Computed values

| compound | space group | theory | result |
|---|---|---|---|
| MgIr4Zn8 | I4/mmm | r2SCAN meta-GGA | plasma frequency 6.42 eV; √⟨v_F²⟩ 9.22 ×10⁵ m/s; ρ_0λ product 11.3 ×10⁻¹⁶ Ω m²; plasma frequency along the direction where it is lowest 5.09 eV; Drude plasma energy (maximum over directions) 6.99 eV; resistivity–mean free path product along the best axis 9.79 ×10⁻¹⁶ Ω m² |
| Al3Y2 | Cmce, orthorhombic | r2SCAN meta-GGA | D(E_F) 0.70 per eV per atom |
| Rb2MgMnCl6 | R-3m | r2SCAN+U+rVV10 | in-plane (ab) electron effective mass 7.2 m0 |
| NpY2Cs2S6 | C2/m, monoclinic | r2SCAN+rVV10 | average volume per atom 31.0 A^3/atom |
| Pt4Zn5Ga2 | P2/m | r2SCAN meta-GGA | (ρλ)_max (worst transport axis) 15.6 ×10⁻¹⁶ Ω m² |
| C12H18O7 | P-1 | r2SCAN+rVV10 | energy separation between the two highest valence bands 0.00 eV |
| Fe3Ca8N8 | C2/m, monoclinic | r2SCAN meta-GGA | (ρλ)_max (worst transport axis) 268 ×10⁻¹⁶ Ω m²; degree of transport spin polarisation 100 % |
| Ni2La3Si4 | C2/m, monoclinic | r2SCAN meta-GGA | La 5d contribution to N(E_F) in states per eV per La atom 0.61; La 4f contribution to N(E_F) in states per eV per La atom 0.065; Ni 3d contribution to N(E_F) in states per eV per Ni atom 0.62; Si 3p contribution to N(E_F) in states per eV per Si atom 0.37 |
| LaTiP2O8 | C2, monoclinic | r2SCAN+U | C11 103 GPa; C12 51.1 GPa; C13 46.6 GPa; C22 193 GPa; C23 98.5 GPa; C33 158 GPa |
| Ir2Ho5 | C2/c, monoclinic | r2SCAN meta-GGA | shear modulus 25.4 GPa; elastic modulus 68.5 GPa; Poisson's ratio σ 0.35; crystal density 11.3 g/cm³; bulk modulus −V(∂P/∂V) 75.4 GPa; universal anisotropy index A^U 0.69 |
| RuCs3F7 | P4/mbm, tetragonal | r2SCAN meta-GGA | hull distance 0.0 meV/atom; energy of cohesion 3.98 eV atom⁻¹; crystal density 4.67 g/cm³ |
| ZrPbO3 | Cm, monoclinic | r2SCAN meta-GGA | O 2p electron count per atom (filled states) 4.9; barycentre of the filled part of the O 2p band referenced to the valence band edge E_v -2.20 eV |
| Cd2MgTe3 | Cc, monoclinic | r2SCAN+rVV10 | V_zz at the Mg nucleus -0.048 ×10²¹ V/m²; η of the EFG at Mg 0.36; Mg quadrupolar coupling magnitude 0.232 MHz; highest Mg NQR frequency 0.068 MHz |
| Ir3CoCr | P-1, triclinic | r2SCAN meta-GGA | abs(m_spin) on Cr (SOC) 2.26 μ_B; abs(m_spin) on Co (SOC) 1.87 μ_B |
| BaLaAuTe2S | Cmcm | r2SCAN+rVV10 | average volume per atom 30.3 A^3/atom |
| MgY2 | P4/mmm, tetragonal | r2SCAN meta-GGA | Y 4d electron count per atom (filled states) 2.2; E_F-referenced center of mass of the occupied Y 4d partial DOS -0.95 eV |
| PdIrMg4Ge2 | P-6m2, hexagonal | r2SCAN meta-GGA | avg. Bader vol. (Mg) 6.5 Å3; avg. Bader vol. (Ir) 37.1 Å3; avg. Bader vol. (Pd) 31.4 Å3; avg. Bader vol. (Ge) 22.8 Å3 |
| Rb2NpF6 | P-31m | r2SCAN shifted to the HSE06 gap | refractive index for 589 nm light polarised normal to the c axis 1.43; real part of the refractive index for E ∥ c at 589 nm 1.42 |
| In2Y4O | P2_1/m, monoclinic | r2SCAN meta-GGA | C44 39.3 GPa; C55 30.0 GPa; C66 20.1 GPa; C15 -21.9 GPa; C25 0.1 GPa; C35 20.1 GPa |
| La8CuAu2 | C2/m | r2SCAN meta-GGA | C46 2.4 GPa |
| Sn3CaTe4 | Cmmm, orthorhombic | r2SCAN+rVV10 | CBM effective mass 0.15 m0 |
| ScSnSe3 | Cmc21 | r2SCAN+rVV10 | Sc 3d electron count per atom (filled states) 1.6; Sn 5s electron count per atom (filled states) 1.5; E_F-referenced center of mass of the occupied Sn 5s partial DOS -6.87 eV; Sn 5p electron count per atom (filled states) 2.0; Se 4p electron count per atom (filled states) 4.6; E_F-referenced center of mass of the occupied Se 4p partial DOS -2.94 eV |
| AlInBa2O5 | Imma, orthorhombic | r2SCAN meta-GGA | V_zz at the Ba nucleus 10.7 ×10²¹ V/m²; η of the EFG at Ba 0.43; Ba quadrupolar coupling magnitude 61.3 MHz; highest Ba NQR frequency 31.6 MHz; V_zz at the In nucleus 13.8 ×10²¹ V/m²; η of the EFG at In 0.23 |
| Au4CuNi | C2/m, monoclinic | r2SCAN meta-GGA | D(E_F) 0.36 per eV per atom |